Computed values

Within r2SCAN+rVV10, Pb single atom on a free-standing 1H-MoSe2 monolayer with a single O-for-Se substitution in the top Se layer (landing site for approach from below) is found to have a Bader charge of Pb of 0.26 e, a Pb magnetic moment (Hirshfeld) of 1.40 Bohr magnetons, a total magnetization of 2 Bohr magnetons and a shortest Pb–Se distance d_min of 2.73 Å.